Calculated properties

MgLi$_{2}$Sb [P6$_{3}$/mmc, No. 194] by PW91 => lowest optical phonon at the zone centre (negative if imaginary) -128.8 cm⁻¹
PbRbI$_{2}$Br [Pmmm, No. 47], at 8 GPa by HSE06 hybrid DFT => calculated smallest direct gap 1.810 eV
Sn$_{3}$HfO$_{6}$ [P4/mmm, No. 123], at 2 GPa by DFT (PBEsol) => change in volume -1.112 %
ordered Mg$_{0.5}$Hg$_{0.5}$S [P$\bar{4}$m2, No. 115], -2.4% biaxial strain in the (001) plane by DFT (PBEsol) => lowest optical phonon at the zone centre (negative if imaginary) 46.06 cm⁻¹